{"compound": "pristine anatase TiO2(101)", "system": "O atom (bonded to O) of intact adsorbed O3, 0.86 nm⁻² coverage", "method": "r²SCAN+rVV10", "O–O bond length [Å]": 1.23, "height along the surface normal, measured from the adsorbate-free slab's topmost heavy atom [Å]": 2.7}